First-principles data

When Zn₄S₃Te (Cm) (-2% biaxial strain in the (001) plane) is calculated with r2SCAN meta-GGA, the longest distance from Zn to its first shell of neighbours is 2.562 Å and the strain normal to the (001) plane is 1.798 %. We ran GGA-PBEsol on AlSi₂O₆ (C222) (-3% biaxial strain in the (001) plane) and found that its volume is 15 Å³/atom.